First-principles data

MnCo4Fe5 (space group P4/mmm, #123)
functional: DFT (LDA)
net magnetization: 2.0 Bohr magnetons per atom